Simulation summary

With r²SCAN on HSE06 geometries, we obtain for Cu at an interstitial site next to a Sn dopant on a Hf site in monoclinic HfO2 (P21/c) (charge +2, spin 1/2, about C1 symmetry, nucleus: O with 1 Cu at 1.91 Å, 2 Hf at 2.15 to 2.21 Å and 1 Sn at 2.17 Å, 1.91 Å from the atom with the most spin) a N↑ − N↓ in the atom's Voronoi cell of 0.105 electrons.